| formula | space group | case | method | result |
|---|---|---|---|---|
| TiTa2Nb3 | P4/mmm | -1.5% uniaxial strain along [110] | OFR2 | atomic volume 17.5 Å3/atom |
| PbSn₃Ca₂Te₆ | C2 | - | DFT (LDA) | enthalpy of formation -0.74 eV/atom |
| lithium gallium selenide | P4̄m2 | - | hybrid DFT (HSE06) | CBM effective mass 0.19 mₑ |
| TaBSe | R3̄m | - | HSE06+D3(BJ) | density of states within about 0.2 eV of the Fermi energy 0.156 states/eV per atom; polycrystalline shear modulus in the Voigt-Reuss-Hill approximation 81.99 GPa; Young's modulus E in the Hill approximation 195.1 GPa; C11 331.4 GPa; C12 64.21 GPa; C13 25.40 GPa |